With DD-PBE0, we obtain for F_O in amorphous In-Ga-Zn-O (In:Ga:Zn = 3:2:1) (oxygen position formerly bound to gallium (2.00 Å) and indium (2.15, 2.17, 2.23 Å), electron chemical potential at the CBM, atomic references ½F2 and ½O2) (remark: a learned potential made the glass; not checked against measurements; one site in one model) an E_f (q = +1) of -0.83 eV.
With r2SCAN, we obtain for a N2_i molecule in a-In-Ga-Zn-O at an In:Ga:Zn atomic ratio of 4:2:3 (mean for sites next to voids, Fermi energy at the conduction band edge, with respect to gaseous N2) (remark: a learned potential made the glass; not checked against measurements; without dispersion) an E_f (q = 0) of 1.30 eV.
With RPBE//rev-vdW-DF2, we obtain for CH3CHC adsorbed on Mo(110) (remark: the same calculation in rev-vdW-DF2 missed its lab check; some starts fell apart, so it may be short-lived) an energy of formation from CH4(g) and H2(g) of 2.77 eV.
Calculations on an O vacancy near the interface of amorphous HfO2 on amorphous In3GaZn2O8 (6.6 Å into the amorphous In3GaZn2O8 from interface 2, at a site bonded to 1 Ga + 1 In + 1 Zn, Fermi level at the VBM of amorphous In3GaZn2O8, against O2 molecules) with r2SCAN (remark: one site in one model; the defect moves or rebonds away from this site; a nearby site is lower; a lower state of another sort isn't counted; not checked against measurements) yield an E_f (q = +1) of 3.19 eV.
Calculations on Ru(0001) with adsorbed RuCl2 with RPBE//rev-vdW-DF2 (remark: the same calculation in rev-vdW-DF2 missed its lab check) yield a formation energy with Ru(s), HCl(g) and H2(g) as reference states of -0.88 eV.
Calculations on CH3C(CH2)NC adsorbed on Ni(111) with rev-vdW-DF2 (remark: this method missed its lab check) yield a formation energy E_f with respect to gaseous CH4, NH3 and H2 of 4.27 eV.
With rev-vdW-DF2, we obtain for CH3CH adsorbed on Si-terminated TiSi(210) (axes b < c < a) (remark: this method missed its lab check) an energy of formation from CH4(g) and H2(g) of 1.02 eV.
With rev-vdW-DF2, we obtain for Ir(111) with adsorbed CH2CH(CH2)OH (remark: this method missed its lab check) a formation energy E_f with respect to gaseous CH4, H2O and H2 of 1.74 eV.
Calculations on the F_O defect in a-In-Ga-O (In/Ga = 1/2) (mean over sites, EF = Ec, versus ½F2 and ½O2) with DD-PBE0 (remark: a learned potential made the glass; not checked against measurements; some sites trap no further electrons; some of its traps are shallow in r2SCAN, and may ionise in a larger cell) yield an E_f (q = -1) of 0.14 eV.
With optB88-vdW//rev-vdW-DF2, we obtain for Al(N(CH3)2)Cp adsorbed on Al-terminated RuAl(100) (remark: the same calculation in rev-vdW-DF2 missed its lab check) a formation energy (reference phases: Al(s), CH4(g), NH3(g), H2(g)) of 5.55 eV.
Calculations on the adsorbate cyclo[C(CH2CH3)(SiI2)CHCHCHCH] on a NiSi(111) slab with Ni and Si both in the terminating layer with optB88-vdW//rev-vdW-DF2 (remark: the same calculation in rev-vdW-DF2 missed its lab check) yield an energy of formation from CH4(g), SiH4(g), HI(g) and H2(g) of 2.96 eV.
Calculations on interstitial O in amorphous In-Zn oxide (In:Zn = 1:3) (at a site where it rests at charge 0 as a peroxide ion, with O bonded to Zn at 1.99 Å, In at 2.20 Å, In at 2.52 Å, and O bonded to Zn at 1.95 Å, In at 2.14 Å, Fermi level at the conduction band minimum, against ½O2) with HISS (remark: a learned potential made the glass; not checked against measurements, and a related check on crystals missed; one site in one model) yield an E_f (q = 0) of 0.70 eV and an E_f (q = -2) of -0.89 eV.